First-principles data

Within DFT (LDA), IrPdGeSi in Pm (+1.2% biaxial strain in the (100) plane) is found to have a length of lattice vector a of 5.425 Å, a b lattice parameter of 3.567 Å, a lattice parameter c of 6.156 Å, a mass per unit volume of 11.13 g/cm³, an average nearest-neighbour interatomic distance of 2.425 Å and a shortest center-to-vertex distance in the Pd coordination polyhedron of 2.418 Å.